DFT results

At the r2SCAN+rVV10 level, Cs2HgCl2F2 (I4/mmm) shows a formation energy relative to the convex hull of 0.0 meV/atom, an energy of cohesion of 3.09 eV/atom, a D_calc of 5.10 g/cm3 and a ΔEf with SOC of -2.128 eV/atom.
At the DFT (r2SCAN) level, rhombohedral DyOF shows a formation energy from the elements of -4.26 eV/atom.
At the DFT (r2SCAN) level, Ru₂MnSi (P4/mmm, no. 123) shows an average atomic basin volume of ruthenium from Bader analysis of 15.5 Å3, an average atomic basin volume of manganese from Bader analysis of 9.2 Å3 and an average atomic basin volume of silicon from Bader analysis of 10.6 Å3.
At the r2SCAN+U level, CoBPO₄(OH)₂ (P3₁21, no. 152) shows a 11 component of the elastic stiffness tensor in Voigt notation of 160 GPa, a 12 component of the elastic stiffness tensor in Voigt notation of 63.4 GPa, a 13 component of the elastic stiffness tensor in Voigt notation of 67.9 GPa, a 33 component of the elastic stiffness tensor in Voigt notation of 203 GPa, a 44 component of the elastic stiffness tensor in Voigt notation of 41.0 GPa and a 14 component of the elastic stiffness tensor in Voigt notation of -1.2 GPa.
According to DFT (r2SCAN), RuRh3Al4 (Pmmm) has a maximum ρλ over the transport axes of 20.7 ×10⁻¹⁶ Ω m².
At the DFT (r2SCAN) level, La5CoPb3 (P63/mcm) shows a n(La 5d) per atom summed over filled states of 2.0, an occupied La 5d band centre relative to EF of -1.58 eV, a n(La 4f) per atom summed over filled states of 0.2, an occupied La 4f band centre relative to EF of -1.10 eV, a n(Co 3d) per atom summed over filled states of 7.9 and an occupied Co 3d band centre relative to EF of -1.77 eV.
According to DFT (r2SCAN), SrCaAgGe (F4̄3m, no. 216) has a bare Drude plasma energy of 3.88 eV, a lowest plasmon energy of 8.91 eV, an interband threshold energy Eib of 0.31 eV, a localized surface plasmon resonance quality factor −ε1/ε2 at 633 nm of 0.13, an αs (opaque sample) of 48 % and a visible light transmission (VLT) through a 10 nm film of 29 %.
According to DFT (r2SCAN), Nb₅Rh₆Au (Immm, no. 71) has a distance between the nearest niobium and rhodium atoms of 2.70 Å, a shortest Nb–Nb distance of 2.76 Å and a distance between the nearest rhodium and gold atoms of 2.76 Å.
At the DFT (r2SCAN) level, Ba2Zn3Si (Fmmm) shows an electronic DOS at the Fermi energy of 0.40 per eV per atom.
According to r2SCAN+rVV10, Fr₂NaSb (P6₃/mmc, no. 194) has a formation energy from the elements of -0.51 eV/atom.
At the DFT (r2SCAN) level, Mg₂Ag₅Au (Pbam, no. 55) shows an ε′(633 nm) of -15 and an imaginary relative permittivity (2nk) at 633 nm of 3.2.
At the r2SCAN+rVV10 level, MgSb (Pbca, no. 61) shows a 44 component of the elastic stiffness tensor in Voigt notation of 19.4 GPa, a 55 component of the elastic stiffness tensor in Voigt notation of 15.6 GPa and a 66 component of the elastic stiffness tensor in Voigt notation of 27.2 GPa.
According to r2SCAN shifted to the HSE06 gap, Ba₈Sr₃CaW₄O₂₄ (P1̄, no. 2) has a threshold energy for direct absorption of 1 per micrometer of 4.76 eV, a calculated onset energy in excess of the band gap Eg of 0.40 eV, a threshold energy for direct absorption of 10 per micrometer of 4.94 eV, a direct optical absorption coefficient α at λ = 589 nm of 0.00 per μm and a theoretical maximum power conversion efficiency of a 0.5 μm thick solar cell from direct absorption of 0.0 %.
According to DFT (r2SCAN), V₂CrIr₂CuAl₂ (P4̄m2, no. 115) has a total DOS at the Fermi energy calculated with SOC of 0.41 per eV per atom and a binding energy per atom relative to free atoms (SOC included) of 5.11 eV/atom.
At the r2SCAN+rVV10 level, C10H10Br2O6 (Cc) shows a calculated band gap of 2.80 eV.
According to DFT (r2SCAN), YSb3O9 (P21/m) has an average atomic basin volume of yttrium from Bader analysis of 12.2 Å3, an average atomic basin volume of antimony from Bader analysis of 9.0 Å3 and an average atomic basin volume of oxygen from Bader analysis of 13.3 Å3.
At the r2SCAN+U level, K₂MnVF₆ (Fm3̄m, no. 225) shows a n(K 3p) per atom summed over filled states of 6.0, a normalized first moment of the occupied K 3p projected density of states about the VBM of -14.66 eV, a n(Mn 3d) per atom summed over filled states of 5.2, a normalized first moment of the occupied Mn 3d projected density of states about the VBM of -3.72 eV, a n(V 3d) per atom summed over filled states of 3.4 and a normalized first moment of the occupied V 3d projected density of states about the VBM of -0.83 eV.
According to r2SCAN+U, K4ZnPu3O12 (Im-3m) has a n(K 3p) per atom summed over filled states of 6.0, a normalized first moment of the occupied K 3p projected density of states about the VBM of -12.06 eV, a n(Zn 3d) per atom summed over filled states of 10, a normalized first moment of the occupied Zn 3d projected density of states about the VBM of -5.68 eV, a n(Pu 6d) per atom summed over filled states of 1.6 and a normalized first moment of the occupied Pu 6d projected density of states about the VBM of -3.54 eV.
At the DFT (r2SCAN) level, Mn2GeS4 (Pnma) shows an electron band mass of 1.50 mₑ.
At the r2SCAN+U level, Cs₂TlUBr₆ (Pmmn, no. 59) shows a total magnetic moment per atom of 0.30 μ_B/atom.
At the DFT (r2SCAN) level, IrPt4Zn5 (P4/mmm) shows a calculated band gap of 0.00 eV.
According to DFT (r2SCAN), PbTiTaO₆ (P3̄1c, no. 163) has a volume of 12.8 Å³/atom.
At the DFT (r2SCAN) level, Sc₄As₃Te (Cmmm, no. 65) shows a shear modulus of elasticity of 58.0 GPa, a Young's modulus E of 142 GPa, a lateral contraction ratio ν of 0.22, a D_calc of 5.10 g/cm3, a B of 86.1 GPa and a universal anisotropy index (5G_V/GR + KV/KR − 6) of 0.42.
At the DFT (r2SCAN) level, CaCu₃Ga₂Nb₂O₁₂ (Pn3̄, no. 201) shows a me* (DOS) of 12 mₑ, a conduction-band effective DOS at room temperature of 1.1e+21 per cm³, an energy distance to the next-lowest conduction band with the same spin orientation of 0.00 eV, an effective hole mass of 12 mₑ, an effective hole mass for density of states calculations of 12 mₑ and an effective density of states for holes at room temperature of 1e+21 per cm³.
At the DFT (r2SCAN) level, Ba₂Ca₂Zn (I4/mmm, no. 139) shows a formation energy from the elements of -0.07 eV/atom.
According to r2SCAN + SOC, (C₆H₈N₄)I₂ (C2/m, no. 12) has a SOC-induced valence-band spin splitting of 0.00 meV, an α (VB spin splitting) of 0.00 eV Å, a spin-orbit-induced spin splitting in the conduction band of 0.00 meV and a conduction-band spin-splitting coefficient α of 0.00 eV Å.
At the DFT (r2SCAN) level, MgPt₁₂In₃ (P4/mmm, no. 123) shows a mean ε2 over 800–2500 nm (interband only, no Drude term) of 32.
According to DFT (r2SCAN), Cr₂FeCo₉ (P4/mmm, no. 123) has an average atomic basin volume of chromium from Bader analysis of 9.8 Å3, an average atomic basin volume of iron from Bader analysis of 10.5 Å3 and an average atomic basin volume of cobalt from Bader analysis of 11.4 Å3.
According to r2SCAN+U, Mn₃O₅F (P1̄, no. 2) has an average atomic basin volume of manganese from Bader analysis of 7.0 Å3, an average atomic basin volume of oxygen from Bader analysis of 11.3 Å3 and an average atomic basin volume of fluorine from Bader analysis of 10.8 Å3.
According to r2SCAN shifted to the HSE06 gap, YSnF₇ (P2₁, no. 4) has a refractive index in the long-wavelength limit of 1.45, a high-frequency dielectric constant of 2.09, a refractive index n (λ = 589 nm) of 1.45, a Δn (long-wavelength limit) of 0.014, an optical birefringence at 589 nm of 0.015 and an Abbe number Vd of 90.
At the DFT (r2SCAN) level, AgPtPS2 (Cmc21) shows a volume of 18.4 Å³/atom.
According to r2SCAN+U shifted to the HSE06 gap, FeTaO₄ (C2/m, no. 12) has a threshold energy for direct absorption of 1 per micrometer of 3.96 eV, a calculated onset energy in excess of the band gap Eg of 0.13 eV, a threshold energy for direct absorption of 10 per micrometer of 4.17 eV, a direct optical absorption coefficient α at λ = 589 nm of 0.00 per μm and a theoretical maximum power conversion efficiency of a 0.5 μm thick solar cell from direct absorption of 0.0 %.